crystal, system, functional, remark, static permittivity perpendicular to c (at fixed strain), static permittivity along c (at fixed strain)
"Sr and Sn co-doped wurtzite AlN (25% and 25% of cation sites, respectively)", "relaxed lattice parameters and positions (zero stress), one Al24Sr12Sn12N48 SQS, no configurational averaging", r²SCAN+rVV10, "the gap is narrow, which makes responses unsure", 11.67, 13.61
"In and Gd co-doped wurtzite AlN (8.33% and 8.33% of cation sites, respectively)", "relaxed lattice parameters and positions (zero stress), one Al40In4Gd4N48 SQS, no configurational averaging", DFT-r2SCAN, -, 8.94, 10.54